formula; space group; case; functional; remark; result
tetragonal In2AsN; P4/mmm; external pressure of 6 GPa; DFT-r2SCAN; -; relative volume change -5.246 %
orthorhombic CaGeO3 perovskite; -; (100) in-plane biaxial strain of -2.25%; DFT-r2SCAN; -; "lowest zone-centre optic mode frequency (negative when imaginary) 155.3 cm^-1; relative permittivity ε_r (electronic contribution, averaged over directions) 4.001; polarization-averaged long-wavelength refractive index 2.000"
hexagonal NaCaAt3; P63/mmc; -; DFT-PBEsol; -; hole conductivity effective mass (directional harmonic mean) 0.768 m0
tetragonal Ba2MnZn2As2O2; I4/mmm; (001) in-plane biaxial strain of +1%, no out-of-plane cell relaxation; DFT-r2SCAN; -; "average DOS within approximately ±0.2 eV of the Fermi level 0.050 states/eV per atom; spin polarization near the Fermi level 46.82 %; highest spin magnetic moment among all atomic sites 4.205 μ_B; strain energy 2.477 meV atom⁻¹; direction-averaged in-plane stress σ_ip (positive for tension) 1.970 GPa"
trigonal Hf2Ru; P-3m1; -; RPA@r2SCAN; -; formation enthalpy -0.32 eV per atom
trigonal Hf2MoSiC4; P3m1; -; AM05; -; average DOS within approximately ±0.2 eV of the Fermi level 0.286 states/eV per atom
rhombohedral RhPt2Al4; R-3m; -; SevenNet-l3i5 (machine-learned potential); without LO-TO splitting; highest optical phonon frequency at Γ 316 cm^-1
tetragonal Sr2SiO4; I4/mmm; -; DFT-PBEsol; -; bulk modulus K 141 GPa
tetragonal AuBS2; I-42d; -; vdW-DF2; -; lowest zone-centre optic mode frequency (negative when imaginary) -27.25 cm^-1
Mg3Mn3Se4Te2; P3m1; -; DFT-r2SCAN; not the ground state; V/N 28.2 Å³/atom
rhombohedral Li2NaInCl6; R3; (10-10) in-plane biaxial strain of -2.4%; DFT-r2SCAN; without LO-TO splitting; highest optical phonon frequency at Γ 296 cm^-1
MoPt3Al2; P4/mmm; on the lattice of MoRu3Al2; DFT (LDA); -; computed E_g 0.00 eV
cubic CuAlC4N4; P-43m; -; SevenNet-0 (machine-learned potential); -; V/N 20.5 Å³/atom
monoclinic TeSe2; C2/m; (100) in-plane biaxial strain of -4.5%, no out-of-plane cell relaxation; DFT (LDA); -; computed E_g 0.34 eV
monoclinic Tl2ZrCl4IBr; Cm; (001) in-plane biaxial strain of +3%; vdW-DF3-opt1; -; "strain energy 4.724 meV atom⁻¹; direction-averaged in-plane stress σ_ip (positive for tension) 0.840 GPa"
tetragonal Rb2TiCl4Br2; I4/mmm; -; DFT-PBEsol; -; "c33 18.48 GPa; c44 8.62 GPa; Hill-averaged Poisson ratio 0.275; polycrystalline P-wave velocity 2.562 km/s; isotropic aggregate V_S 1.428 km/s; Debye temperature from elastic constants 154.9 K"
monoclinic InAl3AsSb3; Cm; (001) in-plane biaxial strain of +1%; BLYP; -; computed smallest direct gap 0.492 eV
tetragonal W2IrCu; I4/mmm; -; DFT (LDA); -; "average DOS within approximately ±0.2 eV of the Fermi level 1.058 states/eV per atom; mean Fermi velocity ⟨v_F⟩ 3.320 10⁵ m/s"
hexagonal BaZnGa; P-6m2; -; DFT-PBEsol; doubtful: two programs disagree under PBEsol; "basal-plane resistivity due to electron-phonon scattering at room temperature 43.26 micro-ohm cm; phonon-limited electrical resistivity ρ_c at room temperature 150.5 micro-ohm cm; λ_e-ph 0.774"
orthorhombic RuRh2; Immm; -; PBEsol+DMFT; -; "largest paramagnetic-state d-shell local moment at long times 0.155 μ_B; largest instantaneous d-shell magnetic moment 1.627 μ_B; m*/m_band 1.211"
cubic Rb2NaAlH6; Fm-3m; -; DFT-PBEsol; -; "relative permittivity ε_r (electronic contribution, averaged over directions) 3.496; polarization-averaged long-wavelength refractive index 1.870; n_e − n_o 0.000"
orthorhombic TiWC; Pmn21; -; WC; -; computed E_g 0.00 eV
triclinic Na2LiInBr2Cl4; P1; ε_[100] = +1.6%, uniaxial; PET-OMat-S (machine-learned potential); -; "strain energy 0.569 meV atom⁻¹; stress along the uniaxial loading direction (positive for tension) 0.408 GPa"
rhombohedral Cu3TaSe3Te; R3m; -; DFT-PBEsol; -; polarization-averaged long-wavelength refractive index 2.855